Q: What does HSE06 fit to orders give for Mo1 O3 Y1 (Pnma) (transition: Néel)?
A: The mean-field Néel temperature by the fit to orders in HSE06 is 397 K, the Curie-Weiss temperature by the fit to orders in HSE06 is -430 K, the magnon bandwidth by the fit to orders in HSE06 is 69 meV and the magnon speed by the fit to orders in HSE06 is 27.2 km/s.

Q: What does HSE06 fit to orders give for alpha-NaFeO2 (R-3m) (transition: Néel)?
A: The mean-field Néel temperature by the fit to orders in HSE06 is 135 K, the Curie-Weiss temperature by the fit to orders in HSE06 is 131 K, the magnon bandwidth by the fit to orders in HSE06 is 22 meV and the magnon speed by the fit to orders in HSE06 is 0.4 km/s.